DFT results

1. thermal ALD of Ru on Ru(10-15) using (ethylbenzene)(1,3-cyclohexadiene)Ru(0) followed by CH3OH, doses: 10 Pa for 2 s then 100 Pa for 10 s, with 5 s purges, PhEt: ethylbenzene, chd: 1,3-cyclohexadiene: a mean-field microkinetic model on RPBE//rev-vdW-DF2 (worse than guessing on published processes) (remark: this model missed its lab check; every site acts as a step edge in the model; the precursor already loosens a ligand as it lands; the model has no sink for the precursor's carbon, so any that stays limits growth) lowest deposition temperature within the ALD window, scanned from 50 to 400 °C 200 °C
2. thermally driven ALD of rhodium on the (111) face of Rh from successive pulses of Rh(C5H7O2)(CO)2, O2 and CH3OH, doses: 10 Pa for 2 s then 100 Pa for 10 s then 100 Pa for 10 s, with 5 s purges, acac: acetylacetonate: a mean-field microkinetic model on r2SCAN+rVV10//rev-vdW-DF2 (worse than guessing on published processes) (remark: this model missed its lab check; depends on steps whose barriers are unknown; the model has no sink for the precursor's carbon, so any that stays limits growth; the slab's lower magnetic state isn't used) lowest deposition temperature within the ALD window, scanned from 50 to 400 °C 225 °C
3. thermally driven ALD of Ir on Ir(111) with iridium 2,4-pentanedionate, Ir(C5H7O2)3, followed by N2O, doses: 10 Pa for 2 s then 100 Pa for 10 s, with 5 s purges, acac: acetylacetonate: a mean-field microkinetic model on optB88-vdW//rev-vdW-DF2 (worse than guessing on published processes) (remark: this model missed its lab check; the model has no sink for the precursor's carbon, so any that stays limits growth) lowest deposition temperature within the ALD window, scanned from 50 to 400 °C 250 °C